formula, symmetry, theory, remark, highest-frequency Γ mode without LO–TO splitting [1/cm]
tetragonal La3W2N6, I4/mmm, PBEsol, without LO-TO splitting, 651